Calculations on tetragonal Rb$_{2}$ZnGeSe$_{4}$ in I$\bar{4}$2m with PET-MAD-S 1.6 (machine-learned potential) (remark: without LO-TO splitting) yield a highest Γ-point phonon frequency of 276 cm⁻¹.

With PET-OMAD-S (machine-learned potential), we obtain for trigonal Cu$_{2}$Zn$_{3}$ in P$\bar{3}$m1 a B$_{0}$ of 101 GPa.

Calculations on tetragonal Na$_{2}$TlNbO$_{4}$ in I$\bar{4}$2m (-2% biaxial strain in the (001) plane) with GGA-PBEsol (remark: without LO-TO splitting) yield a highest Γ-point phonon frequency of 799 cm⁻¹.

Calculations on rhombohedral CoAl$_{4}$As$_{4}$Se in R3m with r2SCAN meta-GGA yield a maximum local spin moment of 2.428 Bohr magnetons.

Calculations on Hf2PtSe3STe2 in Cm with r²SCAN+D3(BJ) yield an average volume per atom of 25.3 Å^3/atom.

With PET-OMat-S (machine-learned potential), we obtain for Mg2Ru3In in Cmmm an average volume per atom of 16.0 Å^3/atom.

Calculations on triclinic AlBr$_{2}$I in P$\bar{1}$ (at 6 GPa) with r²SCAN+D3(BJ) yield a D$_{calc}$ of 4.938 g/cc, an average nearest-neighbor distance of 2.337 Å, a d$_{min}$(I–first shell) of 2.531 Å, a maximum first-shell I–neighbour separation r$_{max}$ of 2.531 Å and a volumetric strain of -30.01 %.

Calculations on AuZrPO5 in C2/c with GGA-PBEsol yield a wavenumber of the lowest-lying optical phonon at the Brillouin zone centre (negative if imaginary) of -159.0 cm⁻¹, an orientationally averaged electronic relative permittivity ε$_{r}$,∞ of 4.393 and a static refractive index n(0) averaged over directions of 2.096.